ordered K₀.₄Na₁.₆O (I4/m, #87) by r2SCAN -> calculated density 2.46 g/cc, signed distance to the hull of all other phases (positive above) 38 meV/atom, atomisation energy per atom 2.92 eV per atom
yttrium zirconium silicide Y₂Zr₃Si₃ (Cmcm, #63) by r2SCAN -> calculated density 5.25 g/cc, signed distance to the hull of all other phases (positive above) 60 meV/atom, atomisation energy per atom 5.70 eV per atom, DOS at the Fermi level 0.71 per eV per atom
NbRh3 (P63/mmc) by PBE -> calculated density 11.31 g/cc, signed distance to the hull of all other phases (positive above) 13 meV/atom, atomisation energy per atom 6.57 eV per atom, DOS at the Fermi level 0.66 per eV per atom
sodium iron oxide NaFe₂O₄ (P-1, #2) by r2SCAN+U -> calculated density 3.94 g/cc
CsPd₅Pb₃ intermetallic (P4/mmm, #123) by r2SCAN -> calculated density 9.79 g/cc, signed distance to the hull of all other phases (positive above) 15 meV/atom, atomisation energy per atom 3.61 eV per atom, DOS at the Fermi level 0.20 per eV per atom
hafnium titanium telluride HfTi₄Te₄ (I4/m, #87) by r2SCAN -> calculated density 7.34 g/cc, signed distance to the hull of all other phases (positive above) 10 meV/atom, atomisation energy per atom 4.55 eV per atom, DOS at the Fermi level 0.75 per eV per atom
RhInSn intermetallic (I4/mmm, #139) by r2SCAN -> calculated density 8.83 g/cc, signed distance to the hull of all other phases (positive above) 5 meV/atom, atomisation energy per atom 4.12 eV per atom, DOS at the Fermi level 0.53 per eV per atom
AsClF₄ (P1, #1) by r2SCAN+rVV10 -> calculated density 2.89 g/cc, signed distance to the hull of all other phases (positive above) 44 meV/atom, atomisation energy per atom 3.25 eV per atom
BeGa5Te6 (Cm) by r2SCAN -> calculated density 5.23 g/cc, atomisation energy per atom 3.01 eV per atom, DOS at the Fermi level 0.193 per eV per atom
titanium tungsten copper carbide Ti₄WCuC₄ (P-6m2, #187) by r2SCAN -> calculated density 7.21 g/cc, signed distance to the hull of all other phases (positive above) 164 meV/atom, atomisation energy per atom 6.73 eV per atom, DOS at the Fermi level 0.46 per eV per atom
radium rhodium germanide RaRhGe (Pnma, #62) by r2SCAN -> calculated density 7.64 g/cc, signed distance to the hull of all other phases (positive above) 52 meV/atom, atomisation energy per atom 4.21 eV per atom, DOS at the Fermi level 0.25 per eV per atom
N₄Si₂Zr (P-3m1, #164) by r2SCAN+rVV10 -> calculated density 4.38 g/cc, signed distance to the hull of all other phases (positive above) 254 meV/atom, atomisation energy per atom 6.24 eV per atom